First-principles data

BaRuIn3 (Pm-3m), neutral Ru vacancy, 40-atom cell by PBEsol -> electronic DOS in a window of about ±0.4 eV centered on the Fermi energy 0.518 states/eV per atom
Ti3MnRh4 (P4/mmm), neutral Ti vacancy (next to 4 Mn, 8 Rh and 2 Ti), 32-atom cell by r2SCAN (remark: not the ground state) -> electronic DOS in a window of about ±0.4 eV centered on the Fermi energy 0.666 states/eV per atom, spin polarization near the Fermi level -2.73 %, net magnetic moment of the simulation cell (spin only) 18.14 μB, maximum local spin moment 4.024 μB
UWC2 (No. 62), W-site Re (Re_{W}), 12.5% Re-doped by HSE06 -> electronic DOS in a window of about ±0.4 eV centered on the Fermi energy 0.517 states/eV per atom
TlInF3 (No. 12), (110)-oriented surface, 16.7 Å slab by r2SCAN -> E_vac − E_CBM 3.24 eV
titanium monoselenide (TiSe) (No. 62) by r2SCAN -> electronic DOS in a window of about ±0.4 eV centered on the Fermi energy 0.570 states/eV per atom
Na2PbCdCl6 (No. 146), neutral Pb-on-Na antisite (Pb_{Na}) (site 2 of 2), periodic cell with 30 atoms by r2SCAN -> average outward relaxation of the first-neighbor shell around the defect 0.106 Å, largest atomic shift in the host crystal 0.209 Å
Co6Ga2Al4ZnIn (No. 12) by PET-OMat-S (machine-learned potential) -> volume per atom 13.7 Å³ per atom
Ti3V2N4 (No. 12), (001)-oriented surface, 6.2 Å slab by BEEF-vdW (remark: doubtful: it includes the strain energy of another functional's geometry) -> E_surf 2.35 J/m²
Y2STeSe (No. 8) by HSE06+D3(BJ) (remark: doubtful: it includes the strain energy of another functional's geometry) -> excess enthalpy over a mechanical mixture of R3m Y2SSe2 and R3m Y2STe2 16.63 meV/atom
ordered NaSe0.5S0.5 (No. 186) by PBEsol -> longitudinal acoustic velocity (polycrystalline average) 3.973 km s⁻¹, shear sound speed (polycrystalline) 2.209 km s⁻¹, Debye temperature (elastic) 257.2 K
Sc3Pd4Ag (No. 166), Pd-site Cu (Cu_{Pd}) (next to 3 Ag, 6 Pd and 5 Sc), 1 in every 16 substituted by OFR2 -> electronic DOS in a window of about ±0.4 eV centered on the Fermi energy 0.586 states/eV per atom
Ge2SSe (Pmc21), sheet, 2 layers by rev-vdW-DF2 (remark: doubtful) -> CBM effective mass 1.68 m₀
MnC2O6 (No. 148) by HISS (remark: doubtful) -> CBM effective mass 6.45 m₀
Ga7P5As2 (No. 44), Ga-site Zn (Zn_{Ga}) (site 4 of 4), 1 in every 14 substituted by PBEsol -> calculated max. energy gap near EF 0.904 eV, calculated energy gap between occupied and unoccupied states 0.000 eV
IrAl3 (No. 194), (0001)-oriented surface, 11.6 Å slab by PBEsol -> E_surf 1.60 J/m²
plutonium trichloride (PuCl3) (No. 176), (0001)-oriented surface, 6.2 Å slab by r2SCAN (remark: doubtful: the cell isn't fully relaxed) -> total magnetic moment per atom 1.25 μB per atom